Calculated properties

crystal & case & functional & minimum C-Ru internuclear distance [Å] & Bader charge q$_{B}$ of the C impurity [e] & volume of the C solute's Voronoi cell [Å3] \\
\hline
hcp Ru asymmetric 86° GB (8 $\bar{9}$ 1 5)/(4 $\bar{3}$ $\bar{1}$ $\bar{1}$5) with interstitial C & stability rank 62 (of 84 sites, from the most stable down) by ML interatomic potential, 0.97 solute atoms per nm² of area & DFT-r2SCAN & 1.97 & -0.91 & 8.1 \\